Calculated properties

MgNbIrZn [F4̄3m, No. 216]
functional: r2SCAN + SOC
valence-band spin-splitting energy: 10 meV
valence-band spin-splitting coefficient α: 0.21 eV Å
conduction band spin-splitting energy: 8 meV
k-linear conduction-band spin-splitting coefficient: 0.28 eV Å

K3Tl3CdF8 [R-3m]
functional: r2SCAN + SOC
valence-band spin-splitting energy: 0.00 meV
valence-band spin-splitting coefficient α: 0.00 eV Å
conduction band spin-splitting energy: 0.00 meV
k-linear conduction-band spin-splitting coefficient: 0.00 eV Å

Cs₂Rb₂V₂O₇ [C2/m, No. 12]
functional: r2SCAN + SOC
valence-band spin-splitting energy: 0.00 meV
valence-band spin-splitting coefficient α: 0.00 eV Å
conduction band spin-splitting energy: 0.00 meV
k-linear conduction-band spin-splitting coefficient: 0.00 eV Å

Bi2O3 [P1]
functional: r2SCAN + SOC
valence-band spin-splitting energy: 16 meV
valence-band spin-splitting coefficient α: 0.21 eV Å
conduction band spin-splitting energy: 220 meV

Na₂Zn(CO₃)₂ [R3̄, No. 148]
functional: r2SCAN + SOC
valence-band spin-splitting energy: 0.00 meV
valence-band spin-splitting coefficient α: 0.00 eV Å
conduction band spin-splitting energy: 0.00 meV
k-linear conduction-band spin-splitting coefficient: 0.00 eV Å

K₂Li₃GaO₄ [P2₁/c, No. 14]
functional: r2SCAN + SOC
valence-band spin-splitting energy: 0.00 meV
valence-band spin-splitting coefficient α: 0.00 eV Å
conduction band spin-splitting energy: 0.00 meV
k-linear conduction-band spin-splitting coefficient: 0.00 eV Å

Fr2IBr [R-3m]
functional: r2SCAN + SOC
valence-band spin-splitting energy: 0.00 meV
valence-band spin-splitting coefficient α: 0.00 eV Å
conduction band spin-splitting energy: 0.00 meV
k-linear conduction-band spin-splitting coefficient: 0.00 eV Å

C₁₈H₈F₂S₂ [P2₁/c, No. 14]
functional: r2SCAN + SOC
valence-band spin-splitting energy: 0.00 meV
valence-band spin-splitting coefficient α: 0.00 eV Å
conduction band spin-splitting energy: 0.00 meV
k-linear conduction-band spin-splitting coefficient: 0.00 eV Å

magnetoplumbite-type PbGa₁₂O₁₉
functional: r2SCAN + SOC
valence-band spin-splitting energy: 0.00 meV
valence-band spin-splitting coefficient α: 0.00 eV Å
conduction band spin-splitting energy: 0.00 meV
k-linear conduction-band spin-splitting coefficient: 0.00 eV Å

FrMgP [P4/nmm]
functional: r2SCAN + SOC
valence-band spin-splitting energy: 0.00 meV
valence-band spin-splitting coefficient α: 0.00 eV Å
conduction band spin-splitting energy: 0.00 meV
k-linear conduction-band spin-splitting coefficient: 0.00 eV Å

Cs3Rb4NaCl8 [R-3m]
functional: r2SCAN + SOC
valence-band spin-splitting energy: 0.00 meV
valence-band spin-splitting coefficient α: 0.00 eV Å
conduction band spin-splitting energy: 0.00 meV
k-linear conduction-band spin-splitting coefficient: 0.00 eV Å

YZn3As3 [Pnma]
functional: r2SCAN + SOC
valence-band spin-splitting energy: 0.00 meV
valence-band spin-splitting coefficient α: 0.00 eV Å
conduction band spin-splitting energy: 0.00 meV
k-linear conduction-band spin-splitting coefficient: 0.00 eV Å

TlYZnS₃ [Cmcm, No. 63]
functional: r2SCAN + SOC
valence-band spin-splitting energy: 0.00 meV
valence-band spin-splitting coefficient α: 0.00 eV Å
conduction band spin-splitting energy: 0.00 meV
k-linear conduction-band spin-splitting coefficient: 0.00 eV Å

NaCa2ScBr8 [P2/m]
functional: r2SCAN + SOC
valence-band spin-splitting energy: 0.00 meV
valence-band spin-splitting coefficient α: 0.00 eV Å
conduction band spin-splitting energy: 0.00 meV
k-linear conduction-band spin-splitting coefficient: 0.00 eV Å

Rb₃SrZn₂F₉ [P3̄m1, No. 164]
functional: r2SCAN + SOC
valence-band spin-splitting energy: 0.00 meV
valence-band spin-splitting coefficient α: 0.00 eV Å
conduction band spin-splitting energy: 0.00 meV
k-linear conduction-band spin-splitting coefficient: 0.00 eV Å

C6H4N3NaO3S [P21/c]
functional: r2SCAN + SOC
valence-band spin-splitting energy: 0.00 meV
valence-band spin-splitting coefficient α: 0.00 eV Å
conduction band spin-splitting energy: 0.00 meV
k-linear conduction-band spin-splitting coefficient: 0.00 eV Å

Cs₂RaBr₄ [I4̄2d, No. 122]
functional: r2SCAN + SOC
valence-band spin-splitting energy: 0.00 meV
conduction band spin-splitting energy: 0.00 meV

Li₃CuHf₂Se₆ [C2/m, No. 12]
functional: r2SCAN + SOC
valence-band spin-splitting energy: 0.00 meV
valence-band spin-splitting coefficient α: 0.00 eV Å
conduction band spin-splitting energy: 0.00 meV
k-linear conduction-band spin-splitting coefficient: 0.00 eV Å

YZnPO [R3̄m, No. 166]
functional: r2SCAN + SOC
valence-band spin-splitting energy: 0.00 meV
valence-band spin-splitting coefficient α: 0.00 eV Å
conduction band spin-splitting energy: 0.00 meV
k-linear conduction-band spin-splitting coefficient: 0.00 eV Å

ScOsH₅ [Cmcm, No. 63]
functional: r2SCAN + SOC
valence-band spin-splitting energy: 0.00 meV
valence-band spin-splitting coefficient α: 0.00 eV Å
conduction band spin-splitting energy: 0.00 meV
k-linear conduction-band spin-splitting coefficient: 0.00 eV Å

C₁₄H₁₃Cl₂NO₂S [P1̄, No. 2]
functional: r2SCAN + SOC
valence-band spin-splitting energy: 0.00 meV
valence-band spin-splitting coefficient α: 0.00 eV Å
conduction band spin-splitting energy: 0.00 meV
k-linear conduction-band spin-splitting coefficient: 0.00 eV Å

Cs₄BrClF₂ [P2/m, No. 10]
functional: r2SCAN + SOC
valence-band spin-splitting energy: 0.00 meV
valence-band spin-splitting coefficient α: 0.00 eV Å
conduction band spin-splitting energy: 0.00 meV
k-linear conduction-band spin-splitting coefficient: 0.00 eV Å

Li2Mg[B6O7(OH)6]2·2H2O [P-1]
functional: r2SCAN + SOC
valence-band spin-splitting energy: 0.00 meV
valence-band spin-splitting coefficient α: 0.00 eV Å
conduction band spin-splitting energy: 0.00 meV
k-linear conduction-band spin-splitting coefficient: 0.00 eV Å

BiHgOS [C2, No. 5]
functional: r2SCAN + SOC
valence-band spin-splitting energy: 6 meV
conduction band spin-splitting energy: 170 meV
k-linear conduction-band spin-splitting coefficient: 0.62 eV Å